Computed values

[r2SCAN] α-PbO2-type stannic oxide, W-on-Sn substitution, substituted fraction x = 1/8: net spin moment of the cell = 1.969 μB
[r2SCAN] SrSiO3 (Pm-3m), Mo substituting for Sr, 1 in 7: net spin moment of the cell = 4 μB, largest spin moment on one atom = 3.207 μB
[PBEsol+D3(BJ)] K2Cu3Ge5O14 (#2), Pb-on-Ge substitution (site 3 of 3), substituted fraction x = 1/5 (remark: doubtful): net spin moment of the cell = 0.000 μB, largest spin moment on one atom = 0.000 μB
[PBEsol] CrVP2O8F2 (P-1), neutral Cr interstitial, 28-atom cell: net spin moment of the cell = 12 μB, largest spin moment on one atom = 2.595 μB
[r2SCAN] CsHS (cesium hydrogen sulfide) (#87), Sb-on-S substitution, substituted fraction x = 1/8: net spin moment of the cell = 1 μB, largest spin moment on one atom = 0.342 μB
[LDA] LiSr2Fe2N3 (C2/c), In substituting for Fe, 1 in 8: net spin moment of the cell = 3 μB, largest spin moment on one atom = 2.598 μB
[BLYP] RbLi2F3 (rubidium lithium fluoride) (#139), neutral Li monovacancy, simulation box of 30 atoms: net spin moment of the cell = 1 μB, largest spin moment on one atom = 0.127 μB
[PBEsol] ordered Sn0.5GeSi1.5N4 (#44), C-on-N substitution (next to 2 Ge and 2 Si), substituted fraction x = 1/16 (remark: doubtful): net spin moment of the cell = 0.500 μB, largest spin moment on one atom = 0.144 μB
[r2SCAN] Fe3Al2Si3 (iron aluminum silicide) (#2), W-on-Fe substitution (8-fold site), substituted fraction x = 1/12 (remark: doubtful: the moment doesn't fit the electron count, so bands are partly filled on this k-mesh): net spin moment of the cell = 1.853 μB, largest spin moment on one atom = 1.161 μB
[MS-PBEl] Mg2Si (magnesium silicide) (#225), S-on-Si substitution, substituted fraction x = 1/16 (remark: doubtful: the moment doesn't fit the electron count, so bands are partly filled on this k-mesh): net spin moment of the cell = 1 μB, largest spin moment on one atom = 0.010 μB
[PBEsol+U] Y2Si2O7 (YDS) (#11), Fe-on-Si substitution (site 1 of 2), substituted fraction x = 1/8: net spin moment of the cell = 4 μB, largest spin moment on one atom = 3.284 μB
[r2SCAN] Ca5MnP4 (Cm), neutral Mn-on-Ca antisite (site 3 of 5), 30-atom cell (remark: not the ground state): net spin moment of the cell = 20 μB, largest spin moment on one atom = 4.529 μB
[optB88-vdW] RbSbS2 (P-1), Pb substituting for Sb (site 2 of 2), 12.5% Pb: net spin moment of the cell = 1.001 μB, largest spin moment on one atom = 0.151 μB
[r2SCAN+rVV10] Na4TiO4 (sodium orthotitanate) (#2), neutral Na monovacancy (site 1 of 4), simulation box of 36 atoms: net spin moment of the cell = 1 μB, largest spin moment on one atom = 0.281 μB
[r2SCAN] ordered Ga0.5Al0.5As0.875Sb0.125 (#8), neutral Al monovacancy (site 4 of 4), simulation box of 32 atoms (remark: doubtful: the moment doesn't fit the electron count, so bands are partly filled on this k-mesh): net spin moment of the cell = 1.111 μB, largest spin moment on one atom = 0.334 μB
[M06-SX] LaCo2SiP (I4mm), Se substituting for P, 1 in 5: net spin moment of the cell = 8.592 μB, largest spin moment on one atom = 1.150 μB
[PBEsol] SiO2 (P1), Fe substituting for Si (site 4 of 4), 1 in 8: net spin moment of the cell = 4 μB, largest spin moment on one atom = 2.860 μB
[LDA] ordered Mg1.5Zn0.5GeO4 (#166), In-on-Ge substitution, substituted fraction x = 1/4: net spin moment of the cell = 1 μB, largest spin moment on one atom = 0.185 μB
[r2SCAN] BaMnP2Se8 (#147), Si-on-P substitution, substituted fraction x = 1/6 (remark: doubtful: the moment doesn't fit the electron count, so bands are partly filled on this k-mesh): net spin moment of the cell = 8.215 μB, largest spin moment on one atom = 3.444 μB
[HSE06] Al7As2Sb5 (#160), Ge-on-Al substitution (site 3 of 7), substituted fraction x = 1/21 (remark: doubtful): net spin moment of the cell = 0.500 μB, largest spin moment on one atom = 0.057 μB
[mBEEF] Sr3MoO6 (R-3), La substituting for Sr, 1 in 12: net spin moment of the cell = 1 μB, largest spin moment on one atom = 0.793 μB
[r2SCAN] BiTaO4 (bismuth tantalate) (#2), Ge-on-Ta substitution (site 1 of 2), substituted fraction x = 1/4: net spin moment of the cell = 1 μB, largest spin moment on one atom = 0.258 μB
[r2SCAN+rVV10] RuOsTe4 (ruthenium osmium telluride) (#10), neutral antisite Te on the Os sublattice, simulation box of 24 atoms (remark: doubtful: the moment doesn't fit the electron count, so bands are partly filled on this k-mesh): net spin moment of the cell = 0.519 μB, largest spin moment on one atom = 0.076 μB
[r2SCAN+D3(BJ)-ATM] In2Al4P3As3 (P3m1), Ge substituting for In (next to 3 As and 1 P), 1 in 8 (remark: doubtful: the moment doesn't fit the electron count, so bands are partly filled on this k-mesh): net spin moment of the cell = 0.555 μB, largest spin moment on one atom = 0.082 μB